Ge7N10Sr [Pc, monoclinic] was studied in an optimally tuned hybrid (PBE-based, with a spin-orbit correction), where its computed direct–fundamental bandgap difference (optimally tuned hybrid functional) equals 0.13 eV.

Hf7HgO16Sr [R3, rhombohedral] was studied in PBE0, where its volume per atom equals 12.4 Å³ per atom.

Within G0W0 from r²SCAN, CaNb2O6 [Pbcn, orthorhombic] (gap: G0W0) is found to have a computed G0W0 direct quasiparticle gap of 5.90 eV.

Within r²SCAN+rVV10, Cu3Er2RbSe5 [Cmcm, orthorhombic] (remark: 4f moments left out) is found to have a net magnetic moment μ of 0.00 μB per atom.